crystal  space group  method  result
LiMnHP$_2$O$_7$  P$\bar{1}$, triclinic  HSE06 hybrid DFT  theoretical minimum vertical gap between the valence and conduction bands 5.45 eV
HfTi2Sn  P4/mmm  r2SCAN meta-GGA  ħω_p (intraband, unscreened) 2.83 eV; minimum principal-axis bare plasma energy ħω_p,min 2.72 eV; lowest plasmon energy 17.24 eV; −ε′/ε″ (633 nm) 0.07; solar absorptivity of the opaque material 45 %; luminous transmittance T$_{lum}$ for a 10 nm thin film 27 %